Sn5Se7 (No. 12) by SevenNet-l3i5 (machine-learned potential) => average volume per atom 28 Å^3/atom
PdGa2S4 (C2/m), on the lattice of FeGa2S4 by DFT-HSE06 => computed energy gap 0.0 eV
PtCu (No. 51) by r2SCAN+rVV10 => formation energy from the elements -0.1 eV/atom
full-Heusler TiFe2Ge by MACE-MPA-0 (machine-learned potential) => formation energy from the elements -0.5 eV/atom